DFT results

compound & space group & theory & remark & result \\
\hline
rhombohedral Fe2ZnC & No. 160 & r²SCAN & - & d(log moment)/d(log volume) 0.81; K 171 GPa \\
orthorhombic LuSn2 & No. 63 & r²SCAN & - & occupation n_5p per Sn atom 2.6; occupied Sn 5p band centre relative to E_F -2.84 eV \\
tetragonal SrAu2F8 & No. 97 & HSE06 & - & theoretical minimum direct band gap 4.40 eV; theoretical SOC-corrected band gap 4.32 eV; theoretical smallest direct gap including spin–orbit coupling (SOC) 4.34 eV \\
orthorhombic FeNiSi & No. 62 & r²SCAN & - & atomic volume 11.4 Å³/atom \\
YAl6Si18O2N30 & P1 & r2SCAN shifted to the HSE06 gap & - & static refractive index n(0) 2.21; ε_∞ 4.88; Δn (long-wavelength limit) 0.566; 589 nm birefringence 1.039; optical absorption edge at 1 μm⁻¹ (direct transitions only) 1.12 eV; theoretical energy difference ΔE (absorption onset minus band gap) 0.01 eV \\
monoclinic Sr2Ir2Ga2B & No. 12 & r²SCAN & - & bulk modulus B_0 54 GPa \\
tetragonal Ag2CoBr4 & No. 121 & r2SCAN+U+rVV10 & - & electron effective mass m_n* (density of states) 0.46 m_0; N_c at 300 K 7.9e+18 per cm³; energy separation to the next conduction band of the same spin 0.17 eV; m_h 2.7 m_0; hole density-of-states effective mass 2.6 m_0; valence-band effective DOS at 300 K 1.1e+20 per cm³ \\
Er3Pd20P6 & Fm-3m & r²SCAN & - & bulk modulus B_0 169 GPa \\
SrAgSbTe3 & P21/m & r2SCAN+rVV10 & - & b-axis hole effective mass 0.31 m_0; a-axis hole effective mass 3.1 m_0; hole effective mass perpendicular to the ab plane 23 m_0 \\
orthorhombic BaNiZn2 & No. 63 & r²SCAN & - & reflectivity at 450 nm 50 %; reflectivity at 550 nm 56 %; reflectivity at 633 nm 59 %; reflectivity at 650 nm 60 % \\
BaTh2P3 & P63/mmc & r2SCAN+rVV10 & - & atomic volume 27.9 Å³/atom \\
orthorhombic ZrTi2NiIr2Al3 & No. 38 & r²SCAN & - & real dielectric function ε_1(633 nm) 2.4; absorptive part ε_2 of the complex permittivity for 633 nm light 26 \\
NdPd3S4 & Pm-3n & r²SCAN & - & free-carrier plasma frequency 2.41 eV; r.m.s. Fermi speed 2.86 ×10⁵ m/s; product of electrical resistivity ρ and carrier mean free path λ 28.4 ×10⁻¹⁶ Ω m² \\
trigonal Mg7Ga2 & No. 162 & r²SCAN & - & bandwidth of hyperbolic dispersion 0.00 eV; absorptive part ε_2 of the interband dielectric function averaged from 800 to 2500 nm 76 \\
monoclinic NaMoO(PO4) & No. 15 & r2SCAN+U shifted to the HSE06 gap & - & optical absorption edge at 10 μm⁻¹ (direct transitions only) 0.84 eV; η_max of an ideal 0.5 μm thick solar cell (direct transitions only) 24.1 % \\
Ti4AgIn & Cmmm & r²SCAN & - & reflectivity at 450 nm 53 %; reflectivity at 550 nm 59 %; reflectivity at 633 nm 58 %; reflectivity at 650 nm 58 % \\
Na2MnCrF7 & P3121 & r2SCAN+U & - & average spin moment per Mn atom including induced moments 5 μ_B \\
tetragonal Ca2Ru5Ga9 & No. 139 & r²SCAN & - & free-carrier plasma frequency 2.16 eV; r.m.s. Fermi speed 3.41 ×10⁵ m/s; product of electrical resistivity ρ and carrier mean free path λ 37.3 ×10⁻¹⁶ Ω m²; smallest principal plasma frequency 2.00 eV; Drude plasma energy (maximum over directions) 2.24 eV; electrical resistivity times electron mean free path (ρ·λ) for transport along the best axis 34.7 ×10⁻¹⁶ Ω m² \\
triclinic C10H12CdN10O12 & No. 2 & r2SCAN+rVV10 & - & electron m* at 14° relative to [1−10] 8.2 m_0; electron m* at 12° relative to [11−1] 10 m_0; electron m* at 17° relative to [111] 23 m_0 \\
monoclinic La2Ga3Si2 & No. 12 & r²SCAN & - & occupation n_5d per La atom 2.4; occupied La 5d band centre relative to E_F -2.33 eV; occupation n_4f per La atom 0.2; occupied La 4f band centre relative to E_F -1.72 eV; occupation n_4s per Ga atom 1.2; occupied Ga 4s band centre relative to E_F -5.64 eV \\
trigonal Sr3Ta2MoO9 & No. 164 & r2SCAN+U & - & absolute value of the nuclear quadrupole coupling constant of molybdenum 0.255 MHz; position of the highest-frequency peak in the molybdenum NQR spectrum 0.077 MHz \\
orthorhombic Ba3Pd4Si4 & No. 71 & r²SCAN & - & DOS at E_F 0.53 per eV per atom \\
monoclinic La3Zn2Al4 & No. 12 & r²SCAN & - & free-carrier plasma frequency 2.71 eV; r.m.s. Fermi speed 3.43 ×10⁵ m/s; product of electrical resistivity ρ and carrier mean free path λ 24.6 ×10⁻¹⁶ Ω m²; smallest principal plasma frequency 2.32 eV; Drude plasma energy (maximum over directions) 2.92 eV; electrical resistivity times electron mean free path (ρ·λ) for transport along the best axis 22.2 ×10⁻¹⁶ Ω m² \\
trigonal NbWMn4 & No. 164 & r²SCAN & - & D(E_F) with spin-orbit interaction 0.70 per eV per atom; cohesive energy including spin-orbit coupling 4.44 eV/atom \\
orthorhombic TlO(OH) & No. 31 & r2SCAN shifted to the HSE06 gap & - & theoretical energy difference ΔE (absorption onset minus band gap) 0.02 eV; optical absorption edge at 10 μm⁻¹ (direct transitions only) 2.72 eV; α_direct at λ = 589 nm 5.2 per μm; η_max of an ideal 0.5 μm thick solar cell (direct transitions only) 31.2 % \\
orthorhombic TlCe2CuS4 & No. 63 & r²SCAN & - & conduction-band effective mass 1.30 m_0 \\
Sr8Ga2Ge & C2/m & r²SCAN & metallic, and in good metals electrons carry most of the heat & K/μ 1.61; longitudinal wave speed c_L 3.16 km/s; speed of sound (transverse waves) 1.84 km/s; mean sound speed 2.04 km/s; Debye characteristic temperature 181 K; minimum lattice thermal conductivity 0.34 W m-1 K-1 \\
DyCu2Ge2 & I4/mmm & r²SCAN & - & real dielectric function ε_1(633 nm) -1.6; absorptive part ε_2 of the complex permittivity for 633 nm light 16 \\
TlOs2O2Cl6 & C2/m & r2SCAN+rVV10 & - & d_NN(Os–O) 1.83 Å; d_NN(Os–Cl) 2.33 Å; d_NN(Tl–Cl) 3.15 Å \\
tetragonal Rb2NaMnF6 & No. 139 & r2SCAN+U & - & VB1–VB2 splitting in the spin channel of the VBM 1.73 eV; absolute VBM↑–VBM↓ separation 2.10 eV \\
tetragonal LaRhPtP2 & No. 129 & r²SCAN & - & principal EFG component V_zz at the La site -0.29 ×10²¹ V/m²; asymmetry parameter of the electric field gradient at La 0.00; absolute value of the nuclear quadrupole coupling constant of lanthanum 1.44 MHz; position of the highest-frequency peak in the lanthanum NQR spectrum 0.308 MHz; principal EFG component V_zz at the Rh site -7.52 ×10²¹ V/m²; asymmetry parameter of the electric field gradient at Rh 0.00 \\
hexagonal Tb2OSeF2 & No. 176 & r²SCAN & - & principal EFG component V_zz at the O site 1.32 ×10²¹ V/m²; asymmetry parameter of the electric field gradient at O 0.13; absolute value of the nuclear quadrupole coupling constant of oxygen 0.818 MHz; position of the highest-frequency peak in the oxygen NQR spectrum 0.245 MHz; principal EFG component V_zz at the Se site -5.11 ×10²¹ V/m²; asymmetry parameter of the electric field gradient at Se 0.57 \\